{"formula": "FeAu2In", "sg": "Pmmm", "case": "+1.5% uniaxial strain parallel to [100]", "xc": "BEEF-vdW", "density of states within about 0.4 eV of the Fermi level [states/eV per atom]": 0.613, "largest spin moment on one atom [μB]": 2.596}